Calculated properties

Task: estimate the PBEsol result for a (0 1 0)-oriented surface of PtPdRb4C4 (C2/m) (10.7 Å thick).
Answer: surface energy 0.3 J/m2